Computed values

[rev-vdW-DF2] the reaction H2* → 2 H* on Rh(211) precovered with 2.2 (EtCp) per nm², 1.78 nm² cell (remark: this method missed its lab check on clean surfaces' barriers; it may split as it lands; the layer rearranges into a higher form than its reference, and a lower one may exist; the search may have missed a lower arrangement of the layer): forward activation barrier from the adsorbed reactant = 0.06 eV
[optB88-vdW//rev-vdW-DF2] reaction Ru(CH2CHCHCH2)(PhEt)* → Ru(PhEt)* + CH2CHCHCH2* on Ru(10-11), PhEt: ethylbenzene (remark: the same calculation in rev-vdW-DF2 missed its lab check; an adsorbate's ring lies on the surface, and has nearly left its metal): forward activation barrier from the adsorbed reactant = 0.10 eV
[optB88-vdW//rev-vdW-DF2] reaction Ir(cod)(Cp)* → Ir(cyclo[CCH2CH2CHCHCH2CH2CH])(Cp)* + H* on Ir(211), cod: 1,5-cyclooctadiene (remark: the same calculation in rev-vdW-DF2 missed its lab check; an adsorbate's ring lies on the surface, and has nearly left its metal; the barrier may be far too high, as the path may not begin at the reactant's lowest pose): forward activation barrier from the adsorbed reactant = 1.13 eV
[optB88-vdW//rev-vdW-DF2] reaction RuCp2* → Ru(Cp)* + (Cp)* on Al-terminated RuAl(100) precovered with 5.0 C2H5 per nm², in-plane cell area 1.61 nm² (remark: the same calculation in rev-vdW-DF2 missed its lab check on clean surfaces' barriers; a lower path may have been missed; DFT didn't follow the whole path): forward activation barrier from the adsorbed reactant = 3.03 eV, transition-state energy relative to the gas-phase reactant = 2.40 eV
[rev-vdW-DF2] the reaction MoOCl3* → MoOCl2* + Cl* on Mo(110) precovered with 10.7 H per nm², 1.12 nm² cell (remark: this method missed its lab check on clean surfaces' barriers; it may split as it lands; the barrier may be too low, as DFT didn't follow the whole path): forward activation barrier from the adsorbed reactant = 0.27 eV